Simulation summary

- diffusion of the Ni self-interstitial along the coincidence interface of Si-terminated NiSi2(111) with N-terminated TiN(111), 7:12 heterointerface supercell, azimuthal angle 10.9°, misfit strain of -2.8% and -2.8% accommodated in TiN: PBEsol (remark: the same calculation in r2SCAN missed its lab check; an idealized interface) defect formation energy at the boundary minus that of the same defect in bulk NiSi2 -1.40 eV
- diffusion of the pair of substitutional Sb and a vacancy on Si sites along the Σ11 (113)[1-10] symmetric tilt grain boundary in fluorite NiSi2: RPBE (remark: not checked against measurements; may depend on the cell's width) defect formation energy at the boundary minus that of the same defect in bulk NiSi2 -1.58 eV